With DFT (PBEsol), we obtain for ScZnAlO₄ in R3m (+2% (0001) biaxial strain) a strain normal to the (0001) plane of -1.741 %.